| formula | space group | case | functional | remark | result |
|---|---|---|---|---|---|
| the reaction Ru(PhEt)(chd)* → Ru(PhEt)* + chd* on Ru(0001) precovered with 3.8 NH per nm² | - | 1.59 nm² cell, PhEt: ethylbenzene, chd: 1,3-cyclohexadiene | r²SCAN+rVV10//rev-vdW-DF2 | the same calculation in rev-vdW-DF2 missed its lab check on clean surfaces' barriers; the path may rise further; only an estimate, as no saddle converged | activation barrier from the adsorbed reactant 1.86 eV; energy of the transition state relative to the gas-phase reactant 0.13 eV |
| amorphous InGaZnO4 (cooled at 3 K/ps) | - | O atom (bonded to 3 In and 1 Ga; 2.52 Å from the defect) at an O vacancy with one H 2.1 Å away (charge -1; as H on metal; the missing O was bonded to 2 In, 1 Ga and 1 Zn; the metals nearest to the vacant site are In at 1.3 Å, In at 2.1 Å, Ga at 2.3 Å, Zn at 2.7 Å and Ga at 3.4 Å) | DFT-r2SCAN | such values missed their lab check; a learned potential made the glass; metals trap two of the electrons, and in HSE06 such forms are almost never as stable as charge +1 | quadrupole coupling C_Q of ¹⁷O -3.15 MHz; field-gradient asymmetry η 0.39 |
| reaction Si3H8* → SiH3SiHSiH3* + H* on Ni/Si-terminated NiSi(111) precovered with 1.9 (Cp) per nm² | - | in-plane cell area 1.54 nm² | RPBE//rev-vdW-DF2 | not checked against measurements | reaction energy (each species adsorbed separately) -1.40 eV |
| a single Si adatom on bare WC(0001), ending in W | - | - | transition-state theory on RPBE with r²SCAN+rVV10's prefactor | the same calculation in r2SCAN+rVV10 missed its lab check on barriers | rate per path of hopping in the easiest direction (25 °C) 930000 s⁻¹; rate per path of hopping in the easiest direction (100 °C) 2e+07 s⁻¹; rate per path of hopping in the easiest direction (250 °C) 6.7e+08 s⁻¹; rate per path of hopping in the easiest direction (400 °C) 4.7e+09 s⁻¹ |
| diamond cubic silicon | Fd-3m, cubic | Pt–S defect pair (PtSi–SSi), total spin moment of 1 μB in the +1 charge state and 2 μB in the 0 charge state | DD-r²SCAN + one-dimensional multiphonon theory with HSE06 coupling | the spin is unsure; from an extrapolated curve; other routes probably dominate; such values missed their lab check badly, and real capture can be far faster | direct multiphonon capture cross-section at 300 K (hole capture at charge 0) 1.3e-21 cm² |
| zincblende boron nitride | - | Mg on the B site (MgB), charge +1, spin 1, about C3v symmetry, nucleus: Mg with 4 N at 1.82 to 1.85 Å, part of the defect, 1.85 Å from the atom with the most spin | PBEsol on HSE06 geometries | probably depends on the cell's size; the isotropic part lacks core polarization | isotropic ²⁵Mg hyperfine coupling a 3.12 MHz; axial ²⁵Mg hyperfine coupling b (A∥ = a + 2b) 1.03 MHz |
| amorphous In-Zn mixed oxide with a molar In-to-Zn ratio of 5:1 | - | O atom (bonded to 2 In and 2 Zn; 3.72 Å from the defect) at interstitial H (charge -1; as a hydroxyl; nearest metals In at 2.4 Å, In at 2.7 Å, In at 2.8 Å, In at 2.8 Å and Zn at 3.2 Å) | LAK on r²SCAN geometries | such values missed their lab check; a learned potential made the glass; it may ionize in a larger cell; metals trap two of the electrons, and in HSE06 such forms are almost never as stable as charge +1; includes a lasting rearrangement of the glass | quadrupole coupling C_Q of ¹⁷O 2.17 MHz |
| clean AlN(10-10) | - | C atom (in C6H16NSi; bonded to 3 H and C; C-C 1.53 Å) of reacted SiH3(NiPr2) (split into C6H16NSi (on Al and N) and H (on Al)), 1.08 nm⁻² coverage | HSE06 ΔSCF on r²SCAN+rVV10 geometries | not checked against measurements; other products may be lower | core-level C 1s binding-energy shift (relative to C bonded to 3 H and C in gaseous SiH3(NiPr2)) -0.32 eV |
| O3/α-cristobalite SiO2(101) with 4.9 OCH3 nm⁻² | - | intact molecule, surface coverage 0.61 nm^-2 | r²SCAN+rVV10 | at best metastable, as a reacted form is lower in r2SCAN+rVV10 | deformation energy of the surface 0.07 eV; deformation energy of the adsorbate 0.00 eV; interaction energy of the deformed adsorbate and surface -0.34 eV; nonlocal dispersion term of the adsorption energy -0.19 eV; zero-point energy change on adsorption 0.04 eV; highest harmonic wavenumber of the adsorbate 1204 cm-1 |
| C on O's site in a stack of amorphous HfO2 and amorphous SiO2 between TiN(001) electrodes with 1.7 more O per nm² | - | 10.6 Å from the electrode's outer plane at interface 1 (with the amorphous HfO2) and 1.6 Å from the boundary between the oxides, in the amorphous HfO2, at a site bonded to 3 Hf, 8.6×10¹³ per cm² | DFT-HSE06 | one site in one model | charge state at the electrode's Fermi level -2 e; number of Bader electrons that the electrode gains from the defect -0.96; length of the C atom's shortest bond, to Hf 2.100 Å; Bader charge of the C atom -1.94 e |
| beta-Si3N4 | P63/m | As on Si's site, charge -1, As relaxed off the site, like an interstitial beside a vacancy | HSE06 (partly with r²SCAN force constants) + T-matrix | not checked against measurements; the defect's scattering is probably a little low; a charged defect's resonance can depend on the cell's size; this method makes the pure crystal's conductivity far too high | lowest resonant phonon-scattering frequency (sharp or broad, from the scattering phase shifts) 4.4 THz |
| GaMe3 adsorbed on bare zinc-blende ZnS(110) | - | coverage 0.82 per nm², intact | r²SCAN+rVV10 | - | deformation energy of the surface 0.17 eV; deformation energy of the adsorbate 0.24 eV; interaction energy of the deformed adsorbate and surface -1.42 eV; nonlocal dispersion term of the adsorption energy -0.37 eV |
| (Mg, Hf)-codoped wurtzite AlN (25% and 25% of cation sites, respectively) with alternating doped and undoped basal planes | - | stress-free Al24Mg12Hf12N48 supercell, lowest-barrier unconstrained polarization reversal pathway found in 48 f.u. | HSE06 on r²SCAN+rVV10 geometries | - | computed band gap (at the transition state) 3.23 eV |
| clean MgO(100) | - | intact adsorbed AlMe2(OiPr), 0.71 nm⁻² coverage | r²SCAN on r²SCAN+rVV10 geometries | - | shift of the vacuum level by the adsorbate (relative to the adsorbate-free surface) 0.23 eV |
| single helium atom on a suspended single-layer 1H-MoSe2 membrane with one selenium atom missing from its upper side | - | - | rev-vdW-DF2 on r²SCAN+rVV10 geometries | r2SCAN+rVV10 missed its lab check on the few such cases measured; partly strain, at r2SCAN+rVV10's lattice constant | energy relative to the free gas (at the transition state for passing through) 4.52 eV; barrier to pass through the sheet from its physisorption well on the upper side 4.55 eV |
| DB_In (back bonds to 2 P + 1 O) near the Al2O3/InP interface on the In-terminated (001) face of InP | - | 0.4 Å into the InP from interface 2, the lower cation-terminated (001) face of InP against Al2O3, total charge 0, reaction: In• + NH3 → In-NH2 + H | RPBE | one path at one site in one model; the released atom ends up bonded, not free; not checked against measurements | energy of the transition state relative to the neutral dangling bond alone and NH3 in the gas 2.07 eV; energy of the final state relative to the neutral dangling bond alone and NH3 in the gas 1.33 eV |
| reaction GeH2(GeH3)-GeH3 + OH⁻ (Ge-Ge cleavage, aqueous, Ge cluster model) | - | direct reaction in 1 M etchant without forming an adduct, 4 extra explicit solvent waters | B3LYP-D4/C-PCM | this method missed its lab check; ωB97M-V's barriers for Ge and SiGe are far above those from measured etch rates | Gibbs energy rise at 25 °C (between the two points that set ωB97M-V's barrier) 110.6 kJ/mol |
| amorphous In-Ga-Zn oxide (In:Ga:Zn = 1:3:6) | - | Zn atom (bonded to 4 O at 1.92 to 2.10 Å), defect-free, quenched sample 8 | DFT-r2SCAN | such values missed their lab check; a learned potential made the glass | quadrupole coupling C_Q of ⁶⁷Zn 20.3 MHz; field-gradient asymmetry η 0.87 |
| otherwise bare InSb(110) | - | reaction H2(g) + Cl* → H* + HCl(g) (exchange with a surface group; the molecule's H atom bonds to the surface group's Cl atom, and the rest of the molecule stays on the surface) at a surface In atom, H on an adjacent Sb, 1.80 nm² surface cell | rev-vdW-DF2//r²SCAN+rVV10 | not checked against measurements | activation barrier (from the adsorbed state) 1.03 eV; transition-state energy (relative to the separated reactants) 0.96 eV; reverse barrier (from the adsorbed products) 0.11 eV; overall barrier (largest rise from any state to a later one, desorption included) 1.35 eV |
| clean (110)-oriented InP surface | - | reaction Bi(CH3)3(g) → Bi(CH3)2* + CH3* (dissociative adsorption; Bi(CH3)2 goes to the P atom and CH3 to the In atom) at two bonded surface atoms (bare In and bare P), in-plane supercell area of 1.47 nm² | r²SCAN+rVV10 | this method missed its lab check on barriers | activation barrier (from the adsorbed state) 1.31 eV; transition-state energy (relative to the separated reactants) 0.41 eV; reverse barrier 1.86 eV |
| amorphous InGaZnO_x (In/Ga/Zn molar ratio 2/1/1) | - | O atom (bonded to 3 In and 1 Zn; 3.82 Å from the defect) at an O vacancy (charge 0; the missing O was bonded to 1 In and 2 Ga; nearest metals Ga at 1.1 Å, Ga at 1.7 Å, In at 2.6 Å, In at 3.0 Å and Zn at 3.3 Å) | DFT-r2SCAN | such values missed their lab check; a learned potential made the glass; the sign means little, as η is near 1 | quadrupole coupling C_Q of ¹⁷O -2.32 MHz; field-gradient asymmetry η 0.99 |
| homogeneous gas-phase Ta((CH3)3CN)(N(CH3)2)3 + SiH4 reaction producing Ta((CH3)3CNH)(N(CH3)2)3(SiH3) | - | - | transition-state theory with Eckart tunneling on r²SCAN-D4//ωB97X-D3(BJ) | not checked against measurements; may be far slower at low pressure | log10 of the rate constant in cm³ molecule⁻¹ s⁻¹ (100 °C, high-pressure limit) -26.5; log10 of the rate constant in cm³ molecule⁻¹ s⁻¹ (200 °C, high-pressure limit) -23.8; log10 of the rate constant in cm³ molecule⁻¹ s⁻¹ (300 °C, high-pressure limit) -21.9; log10 of the rate constant in cm³ molecule⁻¹ s⁻¹ (400 °C, high-pressure limit) -20.6 |
| Si3N4 on the polar faces of GaN | - | N atom (bonded to 3 Ga at 1.84 to 1.86 Å; 2.6 Å from the defect's centre; 0.9 Å into the GaN from the interface at the N face (000-1) of GaN) at interstitial H (charge -1; 1.0 Å into the amorphous Si3N4 from the interface at the N face (000-1) of GaN) in a stack | HSE06 ΔSCF | atoms' shifts narrowly missed their lab check; one small model of the interface | core-level N 1s binding-energy shift (relative to the mean line inside the GaN without the defect) -1.55 eV |
| gaseous HfCl2Br2 | - | name: dibromodichlorohafnium | G0W0@ωB97X-D3(BJ)//ωB97X-D3(BJ) | not checked against measurements | binding energy of occupied level 7 (counted from the highest, with levels of like energy grouped) 12.9 eV; binding energy of occupied level 8 (counted from the highest, with levels of like energy grouped) 13.1 eV; binding energy of occupied level 9 (counted from the highest, with levels of like energy grouped) 13.5 eV; binding energy of occupied level 10 (counted from the highest, with levels of like energy grouped) 14.1 eV; binding energy of occupied level 11 (counted from the highest, with levels of like energy grouped) 24.0 eV; binding energy of occupied level 12 (counted from the highest, with levels of like energy grouped) 25.0 eV |
| (Zn, Zr) co-doped layered hexagonal AlN with 16.7% Zn and 16.7% Zr on the cation sites, layers held flat | - | pinned to the wurtzite polymorph's (0001) surface mesh, biaxial in-plane strain of +1%, cation disorder from a single Al32Zn8Zr8N48 SQS | DFT (LDA) | not checked against measurements | energy relative to the wurtzite film 223.1 meV per formula unit |
| ZrSi2 (zirconium disilicide) | Cmcm, orthorhombic | dissolved La, chemical potentials bounded by the elemental phases or spontaneous vacancy formation, competing compounds not considered | PBEsol on r²SCAN geometries | the same calculation in r2SCAN missed its lab check | equilibrium activation energy of diffusion by Si vacancies, from its most stable site (Zr-rich) 0.14 eV; equilibrium activation energy of diffusion by Si vacancies, from its most stable site (Si-rich) 4.70 eV |
| Zn substituting for Hf near the a-HfO2/a-InGa3Zn2O8 interface | - | 5.6 Å into amorphous HfO2 from interface 2, site bonded to 7 O, E_F at the VBM of amorphous InGa3Zn2O8, vs hcp Zn and hcp Hf | DFT-r2SCAN | one site in one model; includes a wider rearrangement of the stack; not converged with the cell's size; not checked against measurements | formation energy (charge 0) 9.20 eV; formation energy (charge -1) 9.63 eV |
| amorphous In-Ga-Zn oxide (In:Ga:Zn = 3:1:1) | - | Ga atom (bonded to 5 O; to 4 O without the defect; 2.74 Å from the defect) at interstitial H (charge -1; as a hydroxyl; nearest metals Ga at 2.5 Å, In at 2.7 Å, Ga at 2.7 Å, In at 2.9 Å and Ga at 3.1 Å) | DFT-r2SCAN | such values missed their lab check; a learned potential made the glass; it may ionize in a larger cell; metals trap two of the electrons, and in HSE06 such forms are almost never as stable as charge +1; includes a lasting rearrangement of the glass | quadrupole coupling C_Q of ⁷¹Ga 19.2 MHz; field-gradient asymmetry η 0.23 |
| CF2C(O)O adsorbed on Ir(111) already carrying 7.8 F adatoms per square nanometre | - | in-plane cell area 1.03 nm² | RPBE//rev-vdW-DF2 | the same calculation in rev-vdW-DF2 missed its lab check on clean surfaces | formation energy (against H2O(g), CH4(g), HF(g) and H2(g)) 6.00 eV; change in adsorption energy from the clean surface (positive if weaker) 0.30 eV |
| tetragonal rutile tin dioxide | - | Be on the Sn site (BeSn), defect charge -2, Be in a relaxed off-site position, scattering by free carriers excluded, 1e20 defects per cm³, mean over crystal directions | r²SCAN + T-matrix and Boltzmann transport | this method missed its lab check on dopants that give free carriers | lattice thermal conductivity at 300 K (with only the defect's mass change) 39.8 W/(m K) |
| sphalerite zinc selenide | - | Sb on the Zn site (SbZn), charge state +1, free-carrier scattering neglected, defect concentration 1 × 10²⁰ cm⁻³ | HSE06 (partly with r²SCAN force constants) + T-matrix and Boltzmann transport | the same calculation in r2SCAN missed its lab check on dopants that give free carriers; from a small supercell, whose images affect the defect strongly | mean phonon-defect scattering rate from the mass change alone (0.5 THz) 0.015 ns⁻¹; mean phonon-defect scattering rate from the mass change alone (1 THz) 0.44 ns⁻¹; mean phonon-defect scattering rate from the mass change alone (1.5 THz) 8.5 ns⁻¹; mean phonon-defect scattering rate from the mass change alone (2 THz) 22 ns⁻¹; mean phonon-defect scattering rate from the mass change alone (3 THz) 12 ns⁻¹ |
| gas-phase reaction CH2CNCCH → CH2CN + CHC | - | - | PBE0-D3(BJ) | not checked against measurements | reaction enthalpy at 298 K 377.9 kJ/mol; reaction entropy at 298 K and 1 bar 160 J/(mol K) |